With r2SCAN+rVV10, we obtain for trigonal NbSeS [P-3m1] a plasma energy ħω_p of 1.63 eV, a square root of the mean-square Fermi velocity of 2.36 ×10⁵ m/s, a ρλ of 52.0 ×10⁻¹⁶ Ω m², a lowest Drude plasma frequency of 1.19 eV, a highest plasma frequency ωp in any direction of 1.81 eV and a resistivity × MFP along the best axis of 42.5 ×10⁻¹⁶ Ω m². Calculations on Sr2CaBi2Cu2O8 [Ccc2] with r2SCAN+U+rVV10 yield an enthalpy of formation of -1.97 eV/atom. Calculations on MnTa2O6 [Pbcn] with r2SCAN+U yield a mean Bader basin volume V_Bader of Mn of 9.8 Å3, a mean Bader basin volume V_Bader of Ta of 9.1 Å3 and a mean Bader basin volume V_Bader of O of 12.8 Å3. With r²SCAN, we obtain for tetragonal PtGaO₄ [I4₁md] an elastic constant C11 of 436 GPa, an elastic constant C12 of 67.2 GPa, an elastic constant C13 of 163 GPa, an elastic constant C33 of 455 GPa, an elastic constant C44 of 104 GPa and an elastic constant C66 of 28.3 GPa. With r2SCAN+U, we obtain for monoclinic EuAmZrVO₆ [Cm] a calculated energy gap for the semiconducting spin direction of 4.17 eV. With r2SCAN+rVV10, we obtain for CsSrAsCl6 [P312] an energy above hull (E_hull) of 118 meV/atom, a cohesive energy (E_coh) of 3.34 eV/atom and a density ρ of 2.64 g/cm^3. With r²SCAN, we obtain for monoclinic KNaZnH₄ [P2₁/m] an energy above hull (E_hull) of 1 meV/atom, a cohesive energy (E_coh) of 2.10 eV/atom and a density ρ of 2.18 g/cm^3. Calculations on Cu2HfTe2Se [C2/m] with r2SCAN shifted to the HSE06 gap yield a static index of refraction (electronic only) of 3.32, an ε∞ of 11.0, an index of refraction n for 589 nm light of 3.82, a double refraction at long wavelengths of 0.305, a Δn at 589 nm of 0.473 and a direct absorption onset at α = 1 μm⁻¹ of 1.10 eV. Calculations on orthorhombic barium yttrium oxide [Cmcm] with r2SCAN shifted to the HSE06 gap yield a n (E ∥ a, λ = 589 nm) of 1.99, a refractive index along the b axis at 589 nm of 1.98 and a nc(589 nm) of 1.94. With r²SCAN, we obtain for CaAg4Al6 [P-6m2] a width of the photon-energy range with hyperbolic dispersion of 0.00 eV and a ⟨ε2^inter⟩ (800–2500 nm) of 57. Calculations on rhombohedral HfTi₂MnCo₈ [R3m] with r²SCAN yield a density of states at the Fermi energy including spin-orbit interaction of 0.79 per eV per atom and a cohesive energy with SOC of 4.88 eV/atom. With r²SCAN, we obtain for rhombohedral Sc₄MgPdCu₂ [R-3m] a CIELAB lightness L* of 74, an a* value of -1, a yellowness (b*) of 7 and a metric chroma C*ab of 7.